* InP, erbium substituting for indium, neutral, 1e20 defects/cm³: PBEsol (partly with r²SCAN force constants) + T-matrix and Boltzmann transport (remark: the same calculation in r2SCAN missed its lab check) mean defect scattering rate of 0.5 THz phonons 0.16 ns⁻¹, mean defect scattering rate of 1 THz phonons 5.5 ns⁻¹, mean defect scattering rate of 1.5 THz phonons 89 ns⁻¹, mean defect scattering rate of 2 THz phonons 38 ns⁻¹, mean defect scattering rate of 3 THz phonons 2.4 ns⁻¹
* 4H-SiC in P63mc, Pt on Si's site, 4H polytype, hexagonal (h) Si site, charge +2, no free-carrier scattering, 1e20 defects/cm³: r²SCAN + T-matrix and Boltzmann transport (remark: this method missed its lab check on dopants that give free carriers; the defect's scattering is probably a little low) mean defect scattering rate of 2 THz phonons 6.3 ns⁻¹, mean defect scattering rate of 3 THz phonons 370 ns⁻¹, mean defect scattering rate of 4 THz phonons 270 ns⁻¹, mean defect scattering rate of 6 THz phonons 58 ns⁻¹, mean defect scattering rate of 8 THz phonons 63 ns⁻¹, mean defect scattering rate of 12 THz phonons 96 ns⁻¹
* wurtzite zinc monoxide, N_O defect, charge -1, no free-carrier scattering, 1e20 defects/cm³: HSE06 (partly with r²SCAN force constants) + T-matrix and Boltzmann transport (remark: the same calculation in r2SCAN missed its lab check on dopants that give free carriers; the defect's scattering is probably a little low; the longest shear waves are probably too slow) mean defect scattering rate of 0.5 THz phonons 0.0034 ns⁻¹, mean defect scattering rate of 1 THz phonons 0.054 ns⁻¹
* alpha-Al2O3 in R-3c, Na on Al's site, charge -2, no free-carrier scattering, 1e20 defects/cm³: HSE06 (partly with r²SCAN force constants) + T-matrix and Boltzmann transport (remark: the same calculation in r2SCAN missed its lab check on dopants that give free carriers; the defect's scattering is probably a little low) mean defect scattering rate of 2 THz phonons 0.40 ns⁻¹, mean defect scattering rate of 3 THz phonons 2.0 ns⁻¹, mean defect scattering rate of 4 THz phonons 6.9 ns⁻¹, mean defect scattering rate of 6 THz phonons 66 ns⁻¹, mean defect scattering rate of 8 THz phonons 110 ns⁻¹, mean defect scattering rate of 12 THz phonons 160 ns⁻¹
* wurtzite beryllium monoxide in P6_3mc, #186, Zn_Be defect, neutral, 1e20 defects/cm³: HSE06 (partly with r²SCAN force constants) + T-matrix and Boltzmann transport (remark: the same calculation in r2SCAN missed its lab check) mean defect scattering rate of 3 THz phonons 6.4 ns⁻¹, mean defect scattering rate of 4 THz phonons 86 ns⁻¹, mean defect scattering rate of 6 THz phonons 160 ns⁻¹, mean defect scattering rate of 8 THz phonons 67 ns⁻¹, mean defect scattering rate of 12 THz phonons 76 ns⁻¹, mean defect scattering rate of 16 THz phonons 91 ns⁻¹
* monoclinic HfO2 in P21/c, La on Hf's site, charge -1, no free-carrier scattering, 1e20 defects/cm³: r²SCAN + T-matrix and Boltzmann transport (remark: this method missed its lab check on dopants that give free carriers; the defect's scattering is probably a little low; the host's anharmonic force constants fit less well than usual) mean defect scattering rate of 1.5 THz phonons 4.5 ns⁻¹, mean defect scattering rate of 2 THz phonons 17 ns⁻¹, mean defect scattering rate of 3 THz phonons 56 ns⁻¹, mean defect scattering rate of 4 THz phonons 63 ns⁻¹, mean defect scattering rate of 6 THz phonons 71 ns⁻¹, mean defect scattering rate of 8 THz phonons 110 ns⁻¹
* periclase (magnesium monoxide), Au_Mg defect, charge +1, 2 unpaired electrons, no free-carrier scattering, 1e20 defects/cm³: r²SCAN + T-matrix and Boltzmann transport (remark: this method missed its lab check on dopants that give free carriers; the defect's scattering is probably a little low; leaves out scattering by the defect's spin or reorientation) mean defect scattering rate of 2 THz phonons 7.7 ns⁻¹, mean defect scattering rate of 3 THz phonons 130 ns⁻¹, mean defect scattering rate of 4 THz phonons 450 ns⁻¹, mean defect scattering rate of 6 THz phonons 77 ns⁻¹, mean defect scattering rate of 8 THz phonons 53 ns⁻¹, mean defect scattering rate of 12 THz phonons 150 ns⁻¹
* beta-Si3N4 in P63/m, S on N's site, 2c (on the threefold axis) N site, charge +1, no free-carrier scattering, 1e20 defects/cm³: r²SCAN + T-matrix and Boltzmann transport (remark: this method missed its lab check on dopants that give free carriers; the defect's scattering is probably a little low; this method makes the pure crystal's conductivity far too high) mean defect scattering rate of 2 THz phonons 0.23 ns⁻¹, mean defect scattering rate of 3 THz phonons 3.1 ns⁻¹, mean defect scattering rate of 4 THz phonons 7.7 ns⁻¹, mean defect scattering rate of 6 THz phonons 180 ns⁻¹, mean defect scattering rate of 8 THz phonons 98 ns⁻¹, mean defect scattering rate of 12 THz phonons 76 ns⁻¹